Formula & Case & Method & Remark & Result \\
\hline
adsorbate-free Mo(110) & C atom (bonded to 3 C, and to Mo of the surface) of intact adsorbed Pt(MeCp)Me3, surface coverage 0.89 nm⁻² & r2SCAN+rVV10 & partly dissociated, with a bond stretched by over 18% & shortest bond length C-C 1.44 Å; longest bond length C-C 1.50 Å; bond length C-Mo (to the surface) 2.67 Å; height above the adsorbate-free surface's top heavy atom 2.3 Å \\
adsorbate-free Ir(111) & C atom (bonded to 3 C) of intact adsorbed (1,5-cyclooctadiene)(ethylcyclopentadienyl)iridium, surface coverage 0.63 nm⁻² & r2SCAN+rVV10 & partly dissociated, with a bond stretched by over 18% & shortest bond length C-C 1.40 Å; longest bond length C-C 1.49 Å; height above the adsorbate-free surface's top heavy atom 4.7 Å \\